Computed values

Ni2B (space group C2/m) by revTPSS (remark: doubtful: it includes the strain energy of another functional's geometry) → formation energy from the elements -0.32 eV/atom; vs expt.: Ni2B (tetragonal, I4/mcm): formation enthalpy = -63.8 kJ/mol (298 K)
silver indium iodide (Ag3In2I5) (space group C2/m) by PET-MAD-S 1.6 (machine-learned potential) → formation energy from the elements -0.47 eV/atom
intermetallic PdAu2AgIn (space group P3m1) by LDA (remark: doubtful: it includes the strain energy of another functional's geometry) → formation energy from the elements -0.09 eV/atom
Cu2HgPbSe2Te2 (space group Fmm2) by GGA-PBEsol → formation energy from the elements -0.11 eV/atom
Sr2Mn2OSe2F2 (space group I4/mmm) by r²SCAN → formation energy from the elements -2.59 eV/atom
strontium tin sulfide (Sr2SnS4) (space group P21/m) by GGA-PBEsol → formation energy from the elements -1.41 eV/atom
strontium lutetium silver sulfide (SrLuAgS3) (space group Cmcm) by PET-OMAD-S (machine-learned potential) → formation energy from the elements -1.55 eV/atom
intermetallic TaNb2W3 (space group Amm2) by HSE06 → formation energy from the elements -0.07 eV/atom
zinc arsenide (ZnAs2) (space group I4122) by PET-OMAD-S (machine-learned potential) → formation energy from the elements -0.06 eV/atom; vs expt.: ZnAs2 (P21/c): formation enthalpy = -7.6 kcal/mol (298 K)
magnesium cadmium aluminum oxide (MgCdAl4O8) (space group F-43m) by vdW-DF2 → formation energy from the elements -3.03 eV/atom
magnesium cadmium selenide (Mg2Cd5Se7) (space group R3m) by SCAN+rVV10 (remark: doubtful: it includes the strain energy of another functional's geometry) → formation energy from the elements -0.88 eV/atom
YInSc2Al2N6 (space group Cm) by HSE06 → formation energy from the elements -1.25 eV/atom